[PBEsol+D3(BJ)] rhombohedral BiSbSeTe2 (R3m), ultrathin sheet, layer number N = 1 (remark: doubtful): ionization potential = 5.77 eV
[DFT (r2SCAN)] RuLa5Te4, (001) slab, ~10 Å thick, indexed on the ordered crystal's axes, outermost Ru replaced by Ti: net magnetization = 0.42 μB/atom
[DFT (r2SCAN)] tetragonal CuCsF3 (I4/mcm), (100) facet, 12.9 Å thick film: mean nearest-neighbour distance = 2.082 Å, extent of the slab's atomic coordinates along the surface normal = 11.90 Å, minimum nearest-neighbour distance = 1.802 Å
[r²SCAN+SOC] tetragonal RhRu4Ti5 (P4/mmm): calculated band-gap energy = 0.00 eV
[HSE12s] tetragonal CuNi4 (I4/m), (110) facet, 7.8 Å thick film: calculated band-gap energy = 0.00 eV
[HISS] monoclinic IrLi2Na2O4 (C2/m), (001) facet, 12.0 Å thick film: net magnetization = 0.11 μB/atom
[AM05] tetragonal RuRb2Cl4Br2 (I4/mmm): net magnetization = 0.22 μB/atom
[PET-OMAD-S+D3(BJ) (machine-learned potential)] AgPbI3 (Cmc21): B_0 = 18 GPa
[DFT (r2SCAN)] tetragonal AuO (I4_1/a), F incorporated on the O sublattice, on 1 of 16 sublattice sites: substitutional energy = -0.20 eV
[MS2] rhombohedral TlLi2AsI6 (R-3), (10-10) facet, 8.3 Å thick film: CBM depth below vacuum = 4.65 eV
[r²SCAN+rVV10] rhombohedral SnMn2ZnO6 (R3), neutral Mn vacancy (site 1 of 2), 40-atom supercell: calculated largest gap near E_F = 0.315 eV, calculated gap between the highest occupied and lowest unoccupied levels = 0.000 eV
[PET-OMAD-S+D3(BJ) (machine-learned potential)] monoclinic Si2Ge3C3 (Cm): modulus of rigidity (Hill average) = 110.8 GPa, E_VRH = 267.6 GPa, mixing energy relative to Si5C3 and Ge5C3 in the I-42m structure = 56.66 meV atom⁻¹, ν_VRH = 0.208, empirically estimated Vickers hardness = 16.73 GPa, polycrystalline P-wave velocity = 7.875 km/s